Calculated properties

α-cristobalite SiO2(101) terminated by 4.9 non-geminal single silanol groups per nm², reaction O-SiH2(NEt2)* + O3 → O-SiH(NEt2)(OOOH)* (oxidant's insertion; following O-H* + SiH2(NEt2)2 → O-SiH2(NEt2)* + HNEt2; the grafted Si is bonded to one O of the surface), lateral cell area of 1.63 nm²
functional: r²SCAN+rVV10
Bader charge of the reacting Si atom at the transition state: 2.95 e
Bader charge of the reacting H atom at the transition state: -0.34 e

bare Cu(100) surface, reaction SiH2Cl2 → SiH2Cl* + Cl* (dissociative adsorption), lateral cell area of 1.01 nm²
functional: r²SCAN+rVV10
Bader charge of the reacting Si atom at the transition state: 1.88 e
Bader charge of the reacting Cl atom at the transition state: -0.59 e